DFT results

According to r2SCAN meta-GGA, Mg4PdGa3 (P4/mmm) has a reflectance (450 nm) of 66 %, a reflectance (550 nm) of 80 %, a reflectance (633 nm) of 84 % and a reflectance (650 nm) of 85 %. At the r2SCAN meta-GGA level, Mg15Hf (P-6m2) shows a reflectance (450 nm) of 81 %, a reflectance (550 nm) of 78 %, a reflectance (633 nm) of 81 % and a reflectance (650 nm) of 81 %. According to r2SCAN meta-GGA, tetragonal YAuIn5 (P4/mmm) has a reflectance (450 nm) of 64 %, a reflectance (550 nm) of 69 %, a reflectance (633 nm) of 69 % and a reflectance (650 nm) of 69 %. According to r2SCAN meta-GGA, tetragonal MgPt2Cu (I4/mmm) has a reflectance (450 nm) of 54 %, a reflectance (550 nm) of 53 %, a reflectance (633 nm) of 62 % and a reflectance (650 nm) of 63 %. At the r2SCAN meta-GGA level, LaAu2Al2 (P4/nmm) shows a reflectance (450 nm) of 51 %, a reflectance (550 nm) of 52 %, a reflectance (633 nm) of 52 % and a reflectance (650 nm) of 55 %. According to r2SCAN meta-GGA, tetragonal WAl14 (P4_2/mnm) has a reflectance (450 nm) of 76 %, a reflectance (550 nm) of 75 %, a reflectance (633 nm) of 75 % and a reflectance (650 nm) of 75 %. According to r2SCAN meta-GGA, Nb2CoNi3 (P63/mmc) has a reflectance (450 nm) of 59 %, a reflectance (550 nm) of 63 %, a reflectance (633 nm) of 67 % and a reflectance (650 nm) of 67 %. According to r2SCAN meta-GGA, cubic Ca2MgIn (Fm-3m) has a reflectance (450 nm) of 66 %, a reflectance (550 nm) of 65 %, a reflectance (633 nm) of 57 % and a reflectance (650 nm) of 56 %. According to r2SCAN meta-GGA, TaBe (Cmcm) has a reflectance (450 nm) of 37 %, a reflectance (550 nm) of 37 %, a reflectance (633 nm) of 45 % and a reflectance (650 nm) of 47 %. According to r2SCAN meta-GGA, KCu6P2 (P4/mmm) has a reflectance (450 nm) of 41 %, a reflectance (550 nm) of 39 %, a reflectance (633 nm) of 39 % and a reflectance (650 nm) of 40 %. At the r2SCAN meta-GGA level, Ba2PdSi (Amm2) shows a reflectance (450 nm) of 39 %, a reflectance (550 nm) of 44 %, a reflectance (633 nm) of 41 % and a reflectance (650 nm) of 40 %. At the r2SCAN meta-GGA level, tetragonal BaCa2MgPd (P4/mmm) shows a reflectance (450 nm) of 43 %, a reflectance (550 nm) of 52 %, a reflectance (633 nm) of 57 % and a reflectance (650 nm) of 58 %. At the r2SCAN meta-GGA level, Ba3Cu4As4 (C2/m) shows a reflectance (450 nm) of 37 %, a reflectance (550 nm) of 42 %, a reflectance (633 nm) of 43 % and a reflectance (650 nm) of 43 %. According to r2SCAN meta-GGA, tetragonal LaNi2Ge2 (I4/mmm) has a reflectance (450 nm) of 42 %, a reflectance (550 nm) of 41 %, a reflectance (633 nm) of 42 % and a reflectance (650 nm) of 42 %. At the r2SCAN meta-GGA level, hexagonal GdNi4B (P6/mmm) shows a reflectance (450 nm) of 57 %, a reflectance (550 nm) of 61 %, a reflectance (633 nm) of 61 % and a reflectance (650 nm) of 60 %. At the r2SCAN meta-GGA level, monoclinic Pd2Ag2AuIn2 (C2/m) shows a reflectance (450 nm) of 55 %, a reflectance (550 nm) of 59 %, a reflectance (633 nm) of 70 % and a reflectance (650 nm) of 72 %. At the r2SCAN meta-GGA level, La2Ir3AgSb4 (P-4m2) shows a reflectance (450 nm) of 41 %, a reflectance (550 nm) of 40 %, a reflectance (633 nm) of 40 % and a reflectance (650 nm) of 40 %. At the r2SCAN meta-GGA level, orthorhombic AgAu5Zn6 (Cmmm) shows a reflectance (450 nm) of 66 %, a reflectance (550 nm) of 65 %, a reflectance (633 nm) of 73 % and a reflectance (650 nm) of 75 %. At the r2SCAN+rVV10 level, tetragonal Hg2UCl5 (I4/mmm) shows a reflectance (450 nm) of 22 %, a reflectance (550 nm) of 39 %, a reflectance (633 nm) of 39 % and a reflectance (650 nm) of 39 %. At the r2SCAN meta-GGA level, hexagonal GdGa2 (P6/mmm) shows a reflectance (450 nm) of 44 %, a reflectance (550 nm) of 42 %, a reflectance (633 nm) of 48 % and a reflectance (650 nm) of 51 %. According to r2SCAN meta-GGA, Ir2Cu2Zn5 (P-1) has a reflectance (450 nm) of 53 %, a reflectance (550 nm) of 58 %, a reflectance (633 nm) of 57 % and a reflectance (650 nm) of 57 %. At the r2SCAN meta-GGA level, hexagonal BaPd2Ag3 (P6/mmm) shows a reflectance (450 nm) of 42 %, a reflectance (550 nm) of 49 %, a reflectance (633 nm) of 53 % and a reflectance (650 nm) of 55 %. According to r2SCAN meta-GGA, hexagonal ScNiAs (P6_3mc) has a reflectance (450 nm) of 48 %, a reflectance (550 nm) of 51 %, a reflectance (633 nm) of 50 % and a reflectance (650 nm) of 50 %. According to r2SCAN+rVV10, monoclinic ZrBi2 (C2/m) has a reflectance (450 nm) of 52 %, a reflectance (550 nm) of 50 %, a reflectance (633 nm) of 49 % and a reflectance (650 nm) of 50 %. According to r2SCAN meta-GGA, monoclinic GaSn2 (C2/m) has a reflectance (450 nm) of 84 %, a reflectance (550 nm) of 83 %, a reflectance (633 nm) of 81 % and a reflectance (650 nm) of 81 %. At the r2SCAN meta-GGA level, WMo2 (Fmmm) shows a reflectance (450 nm) of 59 %, a reflectance (550 nm) of 58 %, a reflectance (633 nm) of 58 % and a reflectance (650 nm) of 58 %. According to r2SCAN meta-GGA, Nb2AuC (R3m) has a reflectance (450 nm) of 48 %, a reflectance (550 nm) of 49 %, a reflectance (633 nm) of 54 % and a reflectance (650 nm) of 54 %. At the r2SCAN meta-GGA level, hexagonal Zr10Ga3Bi3 (P-62m) shows a reflectance (450 nm) of 45 %, a reflectance (550 nm) of 53 %, a reflectance (633 nm) of 52 % and a reflectance (650 nm) of 52 %. According to r2SCAN meta-GGA, LaNi4Cu (P-6m2) has a reflectance (450 nm) of 55 %, a reflectance (550 nm) of 60 %, a reflectance (633 nm) of 64 % and a reflectance (650 nm) of 64 %. According to r2SCAN meta-GGA, rhombohedral MgAgAu4Al2 (R-3m) has a reflectance (450 nm) of 77 %, a reflectance (550 nm) of 71 %, a reflectance (633 nm) of 69 % and a reflectance (650 nm) of 69 %. At the r2SCAN+U level, cubic Sr2FeRhO6 (Fm-3m) shows a reflectance (450 nm) of 19 %, a reflectance (550 nm) of 19 %, a reflectance (633 nm) of 20 % and a reflectance (650 nm) of 21 %. According to r2SCAN meta-GGA, orthorhombic La3ThN4 (Cmmm) has a reflectance (450 nm) of 20 %, a reflectance (550 nm) of 20 %, a reflectance (633 nm) of 17 % and a reflectance (650 nm) of 16 %.